Calculated properties

We ran derived from HSE06, and from the Bethe-Salpeter equation (on r2SCAN's bands, from G0W0's gap), with any spin-orbit correction on Hf3SiO8 [I-42m] (gap: G0W0) and found that its first bright exciton energy with spin-orbit correction is 6.61 eV.

We ran DFT (r2SCAN) on a (010)-oriented Cu5Zn2Ge surface [Pm] and found that its surface energy σ is 1.11 J/m^2.

When MgInCrS4 [Imma] is calculated with DFT (r2SCAN), the modulus of rigidity (G) is 32 GPa and the E is 85 GPa.

We ran hybrid DFT (HSE06) on Zr3TiO8 [I-42m] and found that its average volume per atom is 11.0 A^3/atom.

We ran DFT (PBEsol) on Mg2TiIn4 [Cmmm] and found that its modulus of rigidity (G) is 21 GPa and its E is 56 GPa.

We ran r2SCAN+rVV10 on Co2Se2ICl [Pmm2] and found that its average volume per atom is 21.4 A^3/atom.

We ran r2SCAN+rVV10 on CsV3O8 (cesium trivanadate) [P21/m] and found that its E_form is -2.59 eV atom⁻¹.

When SrHg2Se2S [Cmc21] is calculated with r2SCAN+rVV10, the average volume per atom is 26.4 A^3/atom.

When Tl3GeTe3 [P-1] is calculated with DFT (r2SCAN), the crystal density is 7.13 g cm⁻³, the energy above the convex hull of competing phases is -18 meV/atom and the E_coh is 2.73 eV atom⁻¹. In the lab, it shows a density of 7.68 g/cm³ (triclinic, X-ray density).

When a (103)-oriented MgIn2Bi surface [P4/mmm] is calculated with r2SCAN+rVV10, the surface energy σ is 0.40 J/m^2.

When Ga4Se3S [P21/m] (temperature: 300) is calculated with Boltzmann equation in PET-MAD, on a structure that the potential relaxed and DFT didn't, the coherence (tunnelling) conductivity normalised to total κ_L at 300 K (BTE, MLIP force constants) is 0.00 %, the relative contribution of four-phonon processes to the scattering of heat-carrying modes at 300 K, from the Boltzmann transport equation with a machine-learned potential is 7.0 %, the Λ_50 at 300 K (phonon BTE, MLIP) is 139.7 nm, the κ_ph(300 K) along a from Boltzmann transport with a machine-learned force field is 23.58 W/m·K, the phononic thermal conductivity κ_ph parallel to the crystallographic b axis at 300 K from the BTE with a machine learning potential (MLP) is 25.38 W/m·K and the c-axis lattice thermal conductivity at 300 K from the Boltzmann transport equation with a machine-learned potential is 1.54 W/m·K.

We ran phonons alone in r2SCAN, at 300 K on YIr3P [I4mm] and found that its r2SCAN electron mean free path at 300 K is 5.5 nm.

We ran DFT (r2SCAN) on BiInTeO6 [P-31c] and found that its E_form is -1.40 eV atom⁻¹.

When MnAl2Si [P21/c] (without spin polarization) is calculated with DFT (r2SCAN), the calculated band gap E_g is 0.34 eV.

We ran DFT (r2SCAN) on Ti3PtC2 [P63/mmc] and found that its modulus of rigidity (G) is 98 GPa and its E is 256 GPa.

When Ti5Sn2 [R-3m] is calculated with DFT (r2SCAN), the largest atom-resolved magnetic moment is 0.99 μ_B, the μ_0M_s is 0.00 T, the abs((N_↑ − N_↓)/(N_↑ + N_↓)) at E_F is 0.00 % and the lowest energy among non-FM spin configurations, referenced to FM is -39 meV per magnetic atom.